{"compound": "TiNi12Si3", "space_group": "Im-3m", "method": "r²SCAN", "theoretical density [g cm⁻³]": 8.16, "ΔE vs. competing phases [meV atom⁻¹]": 17, "atomization energy per atom [eV atom⁻¹]": 5.09, "density of states at the Fermi energy [per eV per atom]": 0.42}
{"compound": "GaAl2Se3", "space_group": "C2/m", "method": "r²SCAN+D4", "theoretical density [g cm⁻³]": 3.95, "ΔE vs. competing phases [meV atom⁻¹]": 61}
{"compound": "NiPt2S6", "space_group": "P-31m", "method": "r²SCAN+rVV10", "theoretical density [g cm⁻³]": 6.49, "ΔE vs. competing phases [meV atom⁻¹]": 55, "atomization energy per atom [eV atom⁻¹]": 4.35}
{"compound": "tetragonal Rh₄Pd₂Be₅", "space_group": "I4/mmm, tetragonal", "method": "r²SCAN", "theoretical density [g cm⁻³]": 9.14, "ΔE vs. competing phases [meV atom⁻¹]": 10, "atomization energy per atom [eV atom⁻¹]": 5.05, "density of states at the Fermi energy [per eV per atom]": 0.50}